DFT results

When the reaction Re(NH2)(g) → Re(g) + NH2(g) is calculated with r2SCAN-D4//ωB97X-D3(BJ) (remark: not checked against measurements), the BDE at 0 K is 2.85 eV.